{"formula": "CoAu₃Al₆", "sg": "No. 156", "xc": "DFT-r2SCAN", "nearest neighbours (Co–Al) [Å]": 2.36, "nearest neighbours (Au–Al) [Å]": 2.52}
{"formula": "Ba₇PSe₅", "sg": "No. 63", "xc": "DFT-HSE06", "computed band gap [eV]": 0.00}
{"formula": "Tl2AgF7", "sg": "Cmmm", "xc": "r2SCAN shifted to the HSE06 gap", "onset of direct absorption at 1 per μm [eV]": 3.88, "computed onset above band gap [eV]": 1.03, "onset of direct absorption at 10 per μm [eV]": 5.10, "direct absorption at 589 nm [per μm]": 0.00, "efficiency of an ideal solar cell 0.5 μm thick by direct absorption [%]": 1.2}
{"formula": "BiInTa2O8", "sg": "P-1", "xc": "DFT-r2SCAN", "electrons per atom (filled shells, In 5p)": 0.7, "band centre from the valence band top (filled shells, In 5p) [eV]": -3.68, "electrons per atom (filled shells, Ta 5d)": 2.3, "band centre from the valence band top (filled shells, Ta 5d) [eV]": -3.95, "electrons per atom (filled shells, O 2p)": 4.9, "band centre from the valence band top (filled shells, O 2p) [eV]": -2.61}
{"formula": "FeCrTeO₆", "sg": "No. 102", "xc": "r2SCAN+U", "shear modulus [GPa]": 108, "Young's modulus [GPa]": 277, "Poisson ratio": 0.28, "density [g/cm³]": 5.76, "hydrostatic bulk modulus [GPa]": 210, "universal anisotropy index": 1.3}
{"formula": "TlNiPuF₆", "sg": "No. 163", "xc": "r2SCAN+U", "mean Bader charge (Tl) [e]": 0.91, "mean Bader charge (Ni) [e]": 1.48, "mean Bader charge (Pu) [e]": 2.32, "mean Bader charge (F) [e]": -0.78}
{"formula": "Ba₂InF₇", "sg": "No. 14", "xc": "DFT-r2SCAN", "hole mass (at 21° from [101]) [m_e]": 50}
{"formula": "BaAu2In2", "sg": "I4/mmm", "xc": "DFT-r2SCAN", "resistivity times mean free path along worst axis [×10⁻¹⁶ Ω m²]": 21.0}
{"formula": "SrYAgSe₃", "sg": "No. 62", "xc": "DFT-HSE06", "computed least direct gap [eV]": 2.19, "computed band gap with spin-orbit coupling [eV]": 2.10}
{"formula": "Y₄Sb₂AsTe", "sg": "No. 10", "xc": "r2SCAN+rVV10", "states at the Fermi level per eV per atom of its element (Y 4d)": 0.37, "states at the Fermi level per eV per atom of its element (Sb 5s)": 0.002, "states at the Fermi level per eV per atom of its element (Sb 5p)": 0.073, "states at the Fermi level per eV per atom of its element (As 4s)": 0.002, "states at the Fermi level per eV per atom of its element (As 4p)": 0.056, "states at the Fermi level per eV per atom of its element (Te 5s)": 0.003}
{"formula": "Rb₂La₂PuO₆", "sg": "No. 12", "xc": "r2SCAN+U", "mean Bader charge (Rb) [e]": 0.84, "mean Bader charge (La) [e]": 2.07, "mean Bader charge (Pu) [e]": 2.36, "mean Bader charge (O) [e]": -1.36}
{"formula": "WCo8", "sg": "I4/mmm", "xc": "DFT-r2SCAN", "log moment slope with log volume": 0.96, "hydrostatic bulk modulus [GPa]": 163}
{"formula": "Sc₄GeSe₃", "sg": "No. 65", "xc": "DFT-r2SCAN", "energy of formation [eV/atom]": -1.66}
{"formula": "YSc₅Rh₆", "sg": "No. 65", "xc": "DFT-r2SCAN", "interband ε2 (3 eV)": 6.3, "interband ε2 (5 eV)": 12}
{"formula": "Ru2TaIn", "sg": "P4/mmm", "xc": "DFT-r2SCAN", "permittivity at 633 nm (ε1)": 26, "permittivity at 633 nm (ε2)": 22}
{"formula": "Ra₂AlAmO₅", "sg": "No. 4", "xc": "DFT-r2SCAN", "mean Bader charge (Ra) [e]": 1.59, "mean Bader charge (Al) [e]": 2.53, "mean Bader charge (Am) [e]": 1.99, "mean Bader charge (O) [e]": -1.54}
{"formula": "MgRuRhSb", "sg": "No. 216", "case": "99Ru Mössbauer parameters", "xc": "DFT-r2SCAN", "isomer shift against Ru metal (Ru) [mm/s]": -0.77, "quadrupole coupling (Ru) [mm/s]": 0.00}
{"formula": "BeSe", "sg": "P42/mnm", "xc": "DFT-r2SCAN", "energy of formation [eV/atom]": -0.88}
{"formula": "AgTi₄Se₈", "sg": "No. 216", "xc": "DFT-r2SCAN", "mean Bader charge (Ag) [e]": 0.36, "mean Bader charge (Ti) [e]": 1.71, "mean Bader charge (Se) [e]": -0.90}
{"formula": "Hg₃NbF₆", "sg": "No. 162", "xc": "r2SCAN+rVV10", "energy of formation [eV/atom]": -2.34}
{"formula": "La₂Ni₄PtGe₃", "sg": "No. 115", "xc": "DFT-r2SCAN", "elastic constant (C11) [GPa]": 181, "elastic constant (C12) [GPa]": 80.2, "elastic constant (C13) [GPa]": 115, "elastic constant (C33) [GPa]": 167, "elastic constant (C44) [GPa]": 43.6, "elastic constant (C66) [GPa]": 25.1}
{"formula": "V₄Mo₂Al₃C₃", "sg": "No. 15", "xc": "DFT-r2SCAN", "states at the Fermi level per eV per atom of its element (V 3d)": 0.88, "states at the Fermi level per eV per atom of its element (Mo 4d)": 0.72, "states at the Fermi level per eV per atom of its element (Al 3p)": 0.089, "states at the Fermi level per eV per atom of its element (C 2p)": 0.048}
{"formula": "BaInAl", "sg": "No. 62", "xc": "DFT-r2SCAN", "bulk modulus [GPa]": 36}
{"formula": "C₈H₁₁ClCoN₃O₅P", "sg": "No. 12", "xc": "DFT-HSE06", "computed least direct gap [eV]": 3.69}